Computed values

3R-CuAlO2, aluminum interstitial (Al_i), growth conditions most conducive to defect formation by r²SCAN with HSE06 band edges (remark: further charges may be stable) -> formation energy with the Fermi level at midgap 8.98 eV
MgHgSe2 [P3m1, no. 156], nitrogen dopant on a selenium site (NSe), Wyckoff position 1b at (1/3, 2/3, 0.11), growth conditions that minimize the defect formation energy by r²SCAN+rVV10 with HSE06 band edges -> formation energy with the Fermi level at midgap 3.25 eV